DFT results

PET-MAD-S 1.6 (machine-learned potential) gives MgHgTe2 in Imma an average volume per atom of 27.7 A^3/atom.

GGA-PBEsol predicts that hexagonal As6Nb5Ta in P-6m2, no. 187 has an average volume per atom of 17.1 A^3/atom.